Crystal & Space group & Method & Result \\
\hline
BaAgGaSn$_2$ & I$\bar{4}$m2, no. 119 & r²SCAN & d$_{NN}$(Ag–Sn) 2.82 angstrom; d$_{NN}$(Ga–Sn) 2.82 angstrom; d$_{NN}$(Ba–Ag) 3.75 angstrom \\
Nb$_4$CuP & P4/mcc, no. 124 & r²SCAN & shortest Cu–Cu bond length 2.54 angstrom; shortest P–P bond length 2.54 angstrom; d$_{NN}$(Nb–P) 2.59 angstrom \\
NbRhCu & I4mm, no. 107 & r²SCAN & d$_{NN}$(Nb–Rh) 2.66 angstrom; d$_{NN}$(Nb–Cu) 2.69 angstrom \\
FeRh$_{12}$Pt$_3$ & P4/mmm, no. 123 & r²SCAN & d$_{NN}$(Fe–Rh) 2.66 angstrom; shortest Rh–Rh bond length 2.66 angstrom; d$_{NN}$(Rh–Pt) 2.70 angstrom \\
Cs3RbCr2Br9 & P-3m1 & r²SCAN+U+rVV10 & d$_{NN}$(Cr–Br) 2.52 angstrom; d$_{NN}$(Rb–Br) 3.20 angstrom; d$_{NN}$(Cs–Br) 3.76 angstrom \\
LiAgSb$_2$Se$_4$ & P2/m, no. 10 & r²SCAN & d$_{NN}$(Li–Se) 2.84 angstrom; d$_{NN}$(Ag–Se) 2.85 angstrom; d$_{NN}$(Sb–Se) 2.88 angstrom \\
LiLa$_5$Si$_4$ON$_{10}$ & P1, no. 1 & r²SCAN & d$_{NN}$(Si–O) 1.65 angstrom; d$_{NN}$(Si–N) 1.71 angstrom; d$_{NN}$(Li–N) 1.98 angstrom; d$_{NN}$(La–N) 2.42 angstrom; d$_{NN}$(La–O) 2.42 angstrom \\
PbCrReO$_6$ & P312, no. 149 & r²SCAN+U & d$_{NN}$(Re–O) 1.88 angstrom; d$_{NN}$(Cr–O) 1.97 angstrom; d$_{NN}$(Pb–O) 2.52 angstrom \\
Ti$_5$Sb$_3$ & Pnma, no. 62 & r²SCAN & d$_{NN}$(Ti–Sb) 2.73 angstrom \\
LaSi3 & Cmcm & r²SCAN & shortest Si–Si bond length 2.33 angstrom; d$_{NN}$(La–Si) 3.08 angstrom \\
Sc$_2$SnP & Cmcm, no. 63 & r²SCAN & d$_{NN}$(Sc–P) 2.55 angstrom; d$_{NN}$(Sc–Sn) 2.86 angstrom \\
K$_3$La$_3$PuO$_8$ & R$\bar{3}$m, no. 166 & r²SCAN & d$_{NN}$(Pu–O) 2.25 angstrom; d$_{NN}$(La–O) 2.43 angstrom; d$_{NN}$(K–O) 2.87 angstrom \\
Zr$_6$TaZn$_5$ & Immm, no. 71 & r²SCAN & d$_{NN}$(Zr–Zn) 2.85 angstrom; d$_{NN}$(Zr–Ta) 2.91 angstrom \\
K$_3$BiPu$_2$O$_9$ & Cm, no. 8 & r²SCAN & d$_{NN}$(Pu–O) 1.86 angstrom; d$_{NN}$(Bi–O) 2.09 angstrom; d$_{NN}$(K–O) 2.88 angstrom \\
Sc2NBr2 & P-3m1 & r²SCAN+rVV10 & d$_{NN}$(Sc–N) 2.30 angstrom; d$_{NN}$(Sc–Br) 2.70 angstrom \\
AcCrO$_3$ & Pm$\bar{3}$m, no. 221 & r²SCAN+U & d$_{NN}$(Cr–O) 1.97 angstrom; d$_{NN}$(Ac–O) 2.79 angstrom \\
PbSiSe$_3$ & C2/m, no. 12 & r²SCAN+rVV10 & d$_{NN}$(Si–Se) 2.22 angstrom; d$_{NN}$(Pb–Se) 2.90 angstrom \\
Pd$_9$AgAl$_2$ & P4/mmm, no. 123 & r²SCAN & d$_{NN}$(Pd–Al) 2.69 angstrom; shortest Pd–Pd bond length 2.71 angstrom; d$_{NN}$(Pd–Ag) 2.78 angstrom \\
La2Ru2Zn3 & C2/m & r²SCAN & d$_{NN}$(Ru–Zn) 2.53 angstrom; d$_{NN}$(La–Ru) 2.65 angstrom; shortest Zn–Zn bond length 2.65 angstrom \\
Sr$_2$Ir$_4$Sn$_3$Sb & P$\bar{4}$m2, no. 115 & r²SCAN & d$_{NN}$(Ir–Sb) 2.64 angstrom; d$_{NN}$(Ir–Sn) 2.64 angstrom; d$_{NN}$(Sr–Sn) 3.45 angstrom \\
La5Ag4Al & P4/mmm & r²SCAN & d$_{NN}$(La–Ag) 3.29 angstrom; d$_{NN}$(La–Al) 3.30 angstrom \\
KNaCmNbO$_5$ & P4/nmm, no. 129 & r²SCAN & d$_{NN}$(Nb–O) 1.84 angstrom; d$_{NN}$(Na–O) 2.27 angstrom; nearest-neighbour distance d(Cm–O) 2.47 angstrom; d$_{NN}$(K–O) 2.87 angstrom \\
K$_3$NdSm$_2$Se$_6$ & C2/m, no. 12 & r²SCAN+rVV10 & d$_{NN}$(Sm–Se) 2.94 angstrom; d$_{NN}$(Nd–Se) 2.97 angstrom; d$_{NN}$(K–Se) 3.27 angstrom \\
Pt$_2$CuZn$_4$ & P2$_1$/c, no. 14 & r²SCAN & d$_{NN}$(Cu–Zn) 2.45 angstrom; d$_{NN}$(Pt–Zn) 2.53 angstrom \\
Ti$_6$MnIr$_5$ & Cmmm, no. 65 & r²SCAN & d$_{NN}$(Ti–Ir) 2.63 angstrom; d$_{NN}$(Ti–Mn) 2.63 angstrom \\
C$_{16}$H$_{28}$Cu$_4$I$_4$N$_4$O$_2$S$_2$ & P$\bar{1}$, no. 2 & r²SCAN+rVV10 & d$_{NN}$(H–C) 1.09 angstrom; d$_{NN}$(N–C) 1.15 angstrom; d$_{NN}$(C–O) 1.23 angstrom; d$_{NN}$(C–S) 1.80 angstrom; d$_{NN}$(N–Cu) 1.94 angstrom; d$_{NN}$(Cu–S) 2.28 angstrom \\
Sc$_2$CuAl & Fm$\bar{3}$m, no. 225 & r²SCAN & d$_{NN}$(Sc–Al) 2.88 angstrom; d$_{NN}$(Sc–Cu) 2.88 angstrom \\
LiMnPu$_2$O$_8$ & Cmmm, no. 65 & r²SCAN+U & d$_{NN}$(Mn–O) 1.86 angstrom; d$_{NN}$(Pu–O) 1.90 angstrom; d$_{NN}$(Li–O) 1.96 angstrom \\
La$_2$Pt$_4$Sn$_3$Bi & P$\bar{4}$m2, no. 115 & r²SCAN & d$_{NN}$(Pt–Sn) 2.60 angstrom; d$_{NN}$(Pt–Bi) 2.74 angstrom; d$_{NN}$(La–Pt) 3.42 angstrom \\
C$_{12}$H$_8$CuN$_5$S$_2$ & P$\bar{1}$, no. 2 & r²SCAN+rVV10 & d$_{NN}$(C–H) 1.08 angstrom; d$_{NN}$(C–N) 1.17 angstrom; d$_{NN}$(C–S) 1.78 angstrom; d$_{NN}$(Cu–N) 1.90 angstrom \\
Sc$_8$IrAu$_2$ & C2/m, no. 12 & r²SCAN & d$_{NN}$(Sc–Ir) 2.69 angstrom; d$_{NN}$(Sc–Au) 2.70 angstrom \\
AgSBr3 & P-1 & r²SCAN+rVV10 & shortest S–S bond length 2.01 angstrom; d$_{NN}$(S–Br) 2.25 angstrom; d$_{NN}$(Ag–Br) 2.59 angstrom \\